First-principles data

SrSeS [Cc]; MACE-MPA-0 (machine-learned potential); bulk modulus: 35 GPa
Hf4Ti3C3N4 [I4mm], on the lattice of Hf4Zr3C3N4; PBE; electronic DOS in a window of about ±0.4 eV centered on the Fermi energy: 0.357 states/eV per atom
tetragonal Hf2LaKO6 [P4/mmm, #123]; MACE-MPA-0 (machine-learned potential) (remark: without LO-TO splitting); highest phonon wavenumber at q = 0 (without LO–TO splitting): 769 1/cm
Co2Au2In3Al3 [Pm], +2.4% biaxial strain in the (001) plane; LDA; electronic DOS in a window of about ±0.2 eV centered on the Fermi energy: 0.334 states/eV per atom; E_strain: 10.23 meV per atom; mean in-plane stress σ∥ (positive = tensile): 4.125 GPa
monoclinic Cd4MgBaSb4 [P2/m, #10]; PET-OMat-S (machine-learned potential); bulk modulus: 36 GPa
orthorhombic SnSi4CGe4 [Imm2, #44]; r2SCAN+rVV10 (remark: doubtful: it includes the strain energy of another functional's geometry); formation energy: 0.23 eV per atom
monoclinic Ti2SrBaO6 [Pm, #6], +1.5% uniaxial strain parallel to [010]; PET-OMAD-S (machine-learned potential) (remark: doubtful: the cells may differ in a second way, such as a distortion that only some of them made, so their differences needn't come from the stated change); E_strain: 2.295 meV per atom; tension-positive uniaxial stress: 3.448 GPa
tetragonal TiHfSr3O7 [I4mm, #107], +2.4% biaxial (001) strain at constant perpendicular cell length; r2SCAN; average nearest-neighbor distance: 2.158 angstrom; minimum first-shell distance around Sr: 2.467 angstrom; longest Sr–X distance (X = first-shell neighbor): 2.945 angstrom
cubic Ir4C [Pm-3m, #221]; PBE; formation energy: 0.64 eV per atom
hexagonal ZrC [P6_3/mmc, #194]; r2SCAN+rVV10; N(EF): 0.149 states/eV per atom; Voigt–Reuss–Hill shear modulus: 137.9 GPa; Young's modulus (Voigt–Reuss–Hill average): 344.8 GPa; relative energy (rocksalt phase = 0): 198.8 meV per atom; vs experiment: ZrC (Fm-3m): shear modulus = 166 GPa (isotropic average); ZrC (cubic, Fm-3m): Young's modulus = 410 GPa
trigonal SnZrSe4 [P-3m1, #164], at the lattice parameters of VSnSe4; PBE; electronic DOS in a window of about ±0.2 eV centered on the Fermi energy: 0.149 states/eV per atom
Sn2Ge2Se5S3, atomically thin sheet, isotropic in-plane strain of -1.2%; PBE; conduction-band effective mass: 0.38 m_e